Calculated properties

1. Re$_3$Ta$_3$N(100) [No. 227]: r2SCAN surface energy 3.04 J/m2
2. Hf3Ge [P42/n], (201) surface: r2SCAN surface energy 2.10 J/m2
3. Ti$_{10}$Pb$_4$Sr$_{11}$O$_{35}$(001) [No. 1]: r2SCAN surface energy 0.53 J/m2
4. NiCu$_3$O$_6$(131) [No. 65]: r2SCAN surface energy 1.13 J/m2
5. Sr2CuPaO6 [P21/c], (11-2) surface: r2SCAN surface energy 1.05 J/m2
6. Er2Pd2O7 [Fd-3m], (331) surface: r2SCAN (remark: may be polar) surface energy 1.84 J/m2
7. Bi$_8$La$_{10}$O$_{27}$(001) [No. 1]: r2SCAN surface energy 0.31 J/m2
8. Ga$_2$Zn$_6$O$_9$(10$\bar{1}$1) [No. 162]: r2SCAN surface energy 1.10 J/m2
9. ZrTh$_2$O$_6$(0001) [No. 164]: r2SCAN surface energy 0.80 J/m2
10. AlNiEr(10$\bar{1}$0) [No. 189], spin polarisation off: r2SCAN surface energy 1.62 J/m2
11. Be$_3$HgI$_6$(10$\bar{1}$0) [No. 148]: r2SCAN+rVV10 surface energy 0.20 J/m2
12. SnAg$_2$Se$_2$S(100) [No. 36]: r2SCAN+rVV10 surface energy 0.25 J/m2
13. VRhO$_4$(310) [No. 109]: r2SCAN+U (remark: may be polar) surface energy 1.08 J/m2
14. In$_2$Tl$_2$AuPt$_3$BaK(100) [No. 6]: PBEsol surface energy 0.63 J/m2
15. PbCs$_2$Te$_2$(01$\bar{1}$) [No. 2]: r2SCAN surface energy 0.10 J/m2
16. Zn$_2$MgCl$_6$(10$\bar{1}$2) [No. 162]: r2SCAN+rVV10 surface energy 0.22 J/m2